Simulation summary

[DFT (r2SCAN)] orthopyroxene MgGeO₃: ΔEf = -2.35 eV/atom [experiment: MgGeO3 (phase not stated): formation enthalpy -1208.3 kJ/mol (298 K)]
[DFT (r2SCAN)] Ba₄LaRu₃O₁₂ (space group Cm): ΔEf = -2.35 eV/atom
[r²SCAN+rVV10] SrCl6F2 (space group P-1): ΔEf = -1.46 eV/atom
[DFT (r2SCAN)] ZrNiPtZn (space group F-43m): ΔEf = -0.66 eV/atom
[DFT (r2SCAN)] Y₃Cu (space group Immm): ΔEf = -0.04 eV/atom
[r²SCAN+rVV10] ZnInGaTe₂Se₂ (space group C2): ΔEf = -0.59 eV/atom
[r²SCAN+U] Sr₂FeNbO₆ (space group Fm3̄m): ΔEf = -2.94 eV/atom
[r²SCAN+rVV10] C₂H₈CdN₄O₈Re₂S₂ (space group P1̄): ΔEf = -0.87 eV/atom